{"formula": "bare cubic TaN(100), distorted", "case": "Mo(CO)6 adsorbed, 1.54 nm² of surface per supercell", "xc": "r2SCAN+rVV10", "remark": "a structure isn't fully relaxed; the ideal slab's distortion is peculiar to this cell", "shortest distance from the molecule's C to the surface's Ta [Å]": 2.07, "shortest distance from the molecule's O to the surface's Ta [Å]": 2.12, "elongation of the molecule's most stretched Mo-C bond on adsorption [%]": 12, "net Bader charge of the adsorbed molecule [e]": -2.83}